Relaxed structures from a DFT study of F on O's site next to La on Hf's site in HfO2 (Pca21); on the O site with 3 Hf at a mean 2.10 Å

They can include metastable forms, forms that only their symmetry keeps from distorting, and reference structures, such as a clean host or a free molecule. Many lattices were held, and may come from another functional. Learned potentials proposed many of the starting structures, and made any amorphous part.

A supercell with the defect (1 F, 47 Hf, 1 La and 95 O atoms, charge -1, net moment 1 μB), relaxed in HSE06:
144
Lattice="-5.2461 -10.0602 5.0588 -5.2461 5.0301 -10.1176 5.2461 -5.0301 -10.1176" pbc="T T T"
La -0.038 -1.263 -17.699
O -1.363 -4.814 -16.474
O -1.479 0.177 -16.335
O -3.288 -2.84 -15.897
F -0.75 -2.218 -15.535
Hf -2.426 -6.166 -15.195
Hf -2.563 -1.121 -15.089
Hf 0.374 -3.976 -15.038
O -3.835 -5.215 -13.919
O -1.225 -4.828 -13.9
O -3.877 -0.163 -13.899
O -1.226 0.19 -13.877
O -1.919 -7.182 -13.385
O -4.529 -2.849 -13.385
O -4.556 -7.88 -13.348
O 0.692 -2.892 -13.302
O -1.969 -2.118 -13.266
Hf 2.45 -3.887 -12.683
Hf -2.77 -8.835 -12.617
Hf -5.419 -6.196 -12.637
Hf -0.198 -6.228 -12.607
Hf -2.79 -3.862 -12.639
Hf -0.175 -1.17 -12.612
Hf -2.781 1.192 -12.636
O -1.374 -9.863 -11.387
O -4.043 -5.189 -11.385
O 1.22 -5.22 -11.355
O 3.866 -4.859 -11.415
O -1.403 -4.837 -11.372
O -4.009 -0.219 -11.414
O -1.391 0.199 -11.368
O -3.921 -10.085 -11.265
O -3.315 2.179 -10.882
O -3.347 -7.79 -10.833
O -5.961 -7.19 -10.828
O -0.723 -7.205 -10.801
O -3.326 -2.885 -10.805
O 1.929 -2.858 -10.823
O -5.952 -2.175 -10.839
O -0.682 -2.172 -10.804
Hf -5.068 1.115 -10.185
Hf -2.454 -11.22 -10.118
Hf 0.174 -8.894 -10.115
Hf -5.079 -8.847 -10.07
Hf -2.452 -6.169 -10.087
Hf 2.788 -6.19 -10.119
Hf -5.081 -3.854 -10.1
Hf 0.198 -3.861 -10.098
Hf -2.436 -1.202 -10.13
O -1.242 -9.864 -8.859
O -6.471 -4.841 -8.855
O 3.928 -4.725 -8.917
O -3.834 -0.338 -8.874
O -6.47 0.152 -8.896
O -1.215 0.175 -8.86
O -3.861 -10.278 -8.806
O -3.851 -5.22 -8.844
O 1.379 -5.249 -8.826
O -1.216 -4.83 -8.839
O -4.459 1.925 -8.467
O 3.214 -7.276 -8.386
O -1.913 -12.222 -8.308
O -4.541 -7.891 -8.28
O 0.645 -7.936 -8.278
O -7.152 -7.192 -8.31
O -1.944 -7.182 -8.271
O -4.562 -2.899 -8.26
O 0.723 -2.868 -8.294
O -7.159 -2.173 -8.309
O -1.902 -2.181 -8.295
Hf -0.191 -11.238 -7.586
Hf -2.796 -8.896 -7.569
Hf 2.434 -8.918 -7.607
Hf -5.415 -6.183 -7.584
Hf -0.18 -6.213 -7.581
Hf 2.464 -3.873 -7.573
Hf -8.052 -3.846 -7.583
Hf -2.799 -3.847 -7.565
Hf -5.412 -1.166 -7.597
Hf -0.165 -1.179 -7.59
Hf -2.781 1.123 -7.638
O -4.028 -10.247 -6.3
O 1.22 -10.239 -6.326
O -1.404 -9.872 -6.322
O -9.265 -5.214 -6.329
O -4.026 -5.225 -6.316
O 1.181 -5.208 -6.302
O -6.641 -4.823 -6.331
O -1.414 -4.842 -6.32
O -3.945 -0.224 -6.324
O -1.374 0.213 -6.326
O -3.504 2.349 -6.007
O -0.7 -12.214 -5.766
O -3.318 -7.902 -5.758
O -5.933 -7.192 -5.786
O -0.694 -7.199 -5.756
O 1.903 -2.853 -5.754
O -8.572 -2.821 -5.803
O -0.71 -2.158 -5.788
O -5.933 -2.148 -5.764
O -3.312 -2.873 -5.739
Hf 0.176 -13.9 -5.056
Hf -5.069 -8.882 -5.05
Hf 0.183 -8.889 -5.059
Hf -7.666 -6.191 -5.074
Hf -2.449 -6.201 -5.057
Hf 0.148 -3.833 -5.054
Hf -2.451 -11.248 -5.041
Hf -5.063 -3.846 -5.045
Hf -2.423 -1.151 -5.044
O -8.958 -5.085 -3.862
O -3.842 -10.25 -3.79
O -1.206 -9.859 -3.796
O -3.828 -5.241 -3.794
O -6.42 -4.859 -3.799
O -1.218 -4.856 -3.805
O -1.199 0.15 -3.797
O -3.913 -0.392 -3.707
O -7.167 -7.207 -3.279
O -1.939 -12.189 -3.201
O -4.547 -7.902 -3.236
O -1.924 -7.209 -3.24
O -4.584 -2.925 -3.199
O 0.709 -2.865 -3.242
O -1.9 -2.2 -3.243
Hf -2.799 -8.898 -2.525
Hf -5.42 -6.205 -2.53
Hf -0.196 -6.218 -2.534
Hf -2.815 -3.858 -2.529
Hf -0.164 -1.182 -2.506
O -4.025 -10.257 -1.266
O -1.411 -9.861 -1.261
O -4.026 -5.246 -1.261
O -1.42 -4.867 -1.294
O -3.339 -7.904 -0.715
O -5.993 -7.213 -0.719
O -3.35 -2.865 -0.733
O -0.698 -2.182 -0.699
Hf -2.458 -11.228 0.001
Hf -5.078 -8.893 -0.001
Hf -2.457 -6.211 -0.004
O -3.839 -10.247 1.263
O -3.86 -5.244 1.254
O -4.551 -7.894 1.81
